First-principles data

(001)-oriented polar orthorhombic Hf0.5Zr0.5O2 (space group Pca2_1) between short-circuited titanium-terminated TiN(111) electrodes, 8 cation planes thick, ordered alloy, rock-salt TiN strained to fit the film, abrupt single-domain model, polarization counted from cubic fluorite, with 1/6 O added for each outermost cation at its top interface, polarized toward the top interface
functional: PBEsol with a finer k-mesh on r2SCAN+rVV10 geometries
remark: not checked against measurements; the reference film became distorted at an interface; includes any change in the interface's reconstruction
relative formation energy ΔE_f (stoichiometric interface as zero, O2 reservoir at 0 K, uncorrected): -5.17 eV per O added

a shorted capacitor of polar (Pca21) Hf0.5Zr0.5O2 (001) between Mo(110) electrodes, 8 cation planes thick, ordered alloy, bcc Mo strained to fit the film, abrupt single-domain model, polarization counted from cubic fluorite, with 1/6 O added for each outermost cation at its top interface, polarized toward the top interface
functional: r2SCAN+rVV10
remark: not checked against measurements; includes any change in the interface's reconstruction
relative formation energy ΔE_f (stoichiometric interface as zero, O2 reservoir at 0 K, uncorrected): -4.57 eV per O added

ferroelectric o-phase (Pca21) Hf0.5Zr0.5O2 (001) layer between two grounded W (110) contacts, 8 cation planes thick, ordered alloy, bcc W strained to fit the film, abrupt single-domain model, polarization counted from cubic fluorite, with 1/6 O added for each outermost cation at its top interface, polarized away from the top interface
functional: PBEsol on r2SCAN+rVV10 geometries
remark: not checked against measurements; includes any change in the interface's reconstruction
relative formation energy ΔE_f (stoichiometric interface as zero, O2 reservoir at 0 K, uncorrected): -3.82 eV per O added

ferroelectric o-phase (Pca21) Hf0.5Zr0.5O2 (111) layer between two grounded Ru (0001) contacts, 6 cation planes thick, ordered alloy, hcp Ru strained to fit the film, abrupt single-domain model, polarization counted from cubic fluorite, with 1/2 O added for each outermost cation at its top interface, polarized toward the top interface
functional: r2SCAN+rVV10
remark: not checked against measurements; includes any change in the interface's reconstruction
relative formation energy ΔE_f (stoichiometric interface as zero, O2 reservoir at 0 K, uncorrected): -3.28 eV per O added